DFT results

* tetragonal Mg₃Au₂Ag intermetallic (P4/mmm): r2SCAN+rVV10 density of states within about 0.2 eV of the Fermi level 0.270 states/eV per atom
* rhombohedral scandium sulfide Sc₄S (R3̄m), at 0.5 GPa: DFT (PBEsol) density of states within about 0.2 eV of the Fermi level 1.310 states/eV per atom
* tetragonal cobalt niobium silicide Co₂NbSi₂ (I4/mmm): DFT-LDA density of states within about 0.2 eV of the Fermi level 0.493 states/eV per atom
* orthorhombic TaNbAu₃ intermetallic (Cmcm): AM05 density of states within about 0.2 eV of the Fermi level 0.675 states/eV per atom
* rhombohedral copper gallium telluride CuGaTe₂ (R3̄m): r2SCAN+D4 density of states within about 0.2 eV of the Fermi level 0.563 states/eV per atom, mean Fermi velocity 6.970 10⁵ m/s
* Hf2TaCN (R3m), on the lattice of Hf2ZrCN: optB86b-vdW density of states within about 0.2 eV of the Fermi level 0.244 states/eV per atom
* La3YBi4 (Cmmm), +4.5% shear strain between [100] and [001]: HSE06 hybrid DFT density of states within about 0.2 eV of the Fermi level 0.084 states/eV per atom, energy relative to the unstrained cell 12.50 meV/atom, shear stress 2.542 GPa
* monoclinic Ag₅H₃F₂ (C2/m): rev-vdW-DF2 density of states within about 0.2 eV of the Fermi level 0.101 states/eV per atom
* cubic HfAuCu₄ intermetallic (F4̄3m), at 2 GPa: MS-B86bl density of states within about 0.2 eV of the Fermi level 0.511 states/eV per atom
* hexagonal WNi₂ intermetallic (P6/mmm): DFT (PBEsol) density of states within about 0.2 eV of the Fermi level 0.784 states/eV per atom, mean Fermi velocity 4.212 10⁵ m/s, shear modulus (Hill average) 110.9 GPa, Young's modulus (Hill average) 293.9 GPa, elastic constant C11 464.0 GPa, elastic constant C12 225.9 GPa
* ZrNiCuAl (P-3m1): DFT (PBEsol) density of states within about 0.2 eV of the Fermi level 0.527 states/eV per atom, shear modulus (Hill average) 72.24 GPa, Young's modulus (Hill average) 186.7 GPa, elastic constant C11 259.4 GPa, elastic constant C12 102.2 GPa, elastic constant C13 94.04 GPa
* cubic tin gold nitride Sn₃AuN (Pm3̄m): r2SCAN meta-GGA (remark: doubtful) density of states within about 0.2 eV of the Fermi level 0.676 states/eV per atom